Computed values

| formula | system | theory | remark | initial-state indium 1s core-electron binding energy minus its mean value in the film without defects [eV] | initial-state ΔBE(In 1s) vs. the same atom without the defect [eV] |
|---|---|---|---|---|---|
| amorphous InZnO_x (In/Zn = 2/1) | In atom (with a share of the trapped electrons; neighbours O at 2.12, 2.13, 2.16 and 2.47 Å; nearest metal In at 3.07 Å; 1.64 Å from the defect) at an O vacancy (charge 0; the missing O was bonded to 3 In; nearest metals In at 1.6 Å, In at 2.0 Å, In at 2.1 Å, Zn at 3.6 Å and Zn at 3.6 Å) | r²SCAN | not checked against measurements; a learned potential made the glass; with the core hole its sign may differ | 0.49 | 0.65 |